crystal; symmetry; theory; calculated energy band gap [eV]
UHBrCl; R3m; r2SCAN+rVV10; 1.14
ZrMnRb2Se4; Fddd; r2SCAN+rVV10; 1.64
EuGe2O5; C2/c; HSE; 0.23
Co2CaSi4O12; C2; HSE; 2.84
PbCa2I6; R-3m; HSE; 3.30
Mo2Ca2Sr3BaO12; R3m; HSE; 3.43
Np2UO6; Immm; HSE; 1.96
C18H12N6O4Zn; C2; HSE; 4.39